Simulation summary

1. InAl4Se7 [Pmn2_1]: r²SCAN+rVV10 shifted to the HSE06 gap theoretical absorption onset energy minus bandgap 0.06 eV, photon energy at which the direct absorption coefficient reaches 10 μm⁻¹ 2.32 eV, direct optical absorption coefficient α at λ = 589 nm 1.5 per μm, limiting efficiency of a 0.5-micrometre-thick solar cell based on the direct absorption spectrum 26.8 %
2. Be2SnGeP4 [I-4]: r²SCAN shifted to the HSE06 gap theoretical absorption onset energy minus bandgap 1.08 eV, photon energy at which the direct absorption coefficient reaches 10 μm⁻¹ 3.11 eV, direct optical absorption coefficient α at λ = 589 nm 0.17 per μm, limiting efficiency of a 0.5-micrometre-thick solar cell based on the direct absorption spectrum 8.2 %
3. Ba9Ta2(N3)N9 [P-1]: r²SCAN shifted to the HSE06 gap theoretical absorption onset energy minus bandgap 0.11 eV, photon energy at which the direct absorption coefficient reaches 10 μm⁻¹ 2.50 eV, direct optical absorption coefficient α at λ = 589 nm 0.00 per μm, limiting efficiency of a 0.5-micrometre-thick solar cell based on the direct absorption spectrum 16.1 %
4. Rb5AuO2Se [P4/mmm]: r²SCAN+rVV10 shifted to the HSE06 gap theoretical absorption onset energy minus bandgap 0.55 eV, photon energy at which the direct absorption coefficient reaches 10 μm⁻¹ 3.74 eV, direct optical absorption coefficient α at λ = 589 nm 0.00 per μm, limiting efficiency of a 0.5-micrometre-thick solar cell based on the direct absorption spectrum 3.6 %
5. Cs3RbCu2As2 [Pm]: r²SCAN+rVV10 shifted to the HSE06 gap theoretical absorption onset energy minus bandgap 0.22 eV, photon energy at which the direct absorption coefficient reaches 10 μm⁻¹ 2.38 eV, direct optical absorption coefficient α at λ = 589 nm 2.8 per μm, limiting efficiency of a 0.5-micrometre-thick solar cell based on the direct absorption spectrum 22.9 %
6. C12H8BrCuN2 [P-1]: r²SCAN+rVV10 shifted to the HSE06 gap theoretical absorption onset energy minus bandgap 0.03 eV, photon energy at which the direct absorption coefficient reaches 10 μm⁻¹ 2.71 eV, direct optical absorption coefficient α at λ = 589 nm 0.00 per μm, limiting efficiency of a 0.5-micrometre-thick solar cell based on the direct absorption spectrum 15.9 %
7. Cs3Nb2Br9 [P6_3/mmc]: r²SCAN+rVV10 shifted to the HSE06 gap theoretical absorption onset energy minus bandgap 0.03 eV, photon energy at which the direct absorption coefficient reaches 10 μm⁻¹ 1.28 eV, direct optical absorption coefficient α at λ = 589 nm 1.4 per μm, limiting efficiency of a 0.5-micrometre-thick solar cell based on the direct absorption spectrum 24.0 %
8. SrMnRhO6 [P312]: r²SCAN shifted to the HSE06 gap theoretical absorption onset energy minus bandgap 0.43 eV, photon energy at which the direct absorption coefficient reaches 10 μm⁻¹ 1.57 eV, direct optical absorption coefficient α at λ = 589 nm 34 per μm, limiting efficiency of a 0.5-micrometre-thick solar cell based on the direct absorption spectrum 20.1 %
9. Ag5AlF8 [I-4]: r²SCAN shifted to the HSE06 gap theoretical absorption onset energy minus bandgap 0.61 eV, photon energy at which the direct absorption coefficient reaches 10 μm⁻¹ 5.14 eV, direct optical absorption coefficient α at λ = 589 nm 0.00 per μm, limiting efficiency of a 0.5-micrometre-thick solar cell based on the direct absorption spectrum 7.2 %
10. YAuTe2 [R3m]: r²SCAN+rVV10 shifted to the HSE06 gap theoretical absorption onset energy minus bandgap 0.18 eV, photon energy at which the direct absorption coefficient reaches 10 μm⁻¹ 2.00 eV, direct optical absorption coefficient α at λ = 589 nm 16 per μm, limiting efficiency of a 0.5-micrometre-thick solar cell based on the direct absorption spectrum 26.1 %
11. Sn2Sb2Se5 [P-3m1]: r²SCAN shifted to the HSE06 gap + spin-orbit coupling theoretical absorption onset energy minus bandgap 0.18 eV, photon energy at which the direct absorption coefficient reaches 10 μm⁻¹ 0.94 eV, direct optical absorption coefficient α at λ = 589 nm 72 per μm, limiting efficiency of a 0.5-micrometre-thick solar cell based on the direct absorption spectrum 4.1 %
12. NiMn(PO4)2 [R3]: r²SCAN+U shifted to the HSE06 gap theoretical absorption onset energy minus bandgap 0.17 eV, photon energy at which the direct absorption coefficient reaches 10 μm⁻¹ 2.84 eV, direct optical absorption coefficient α at λ = 589 nm 0.00 per μm, limiting efficiency of a 0.5-micrometre-thick solar cell based on the direct absorption spectrum 11.9 %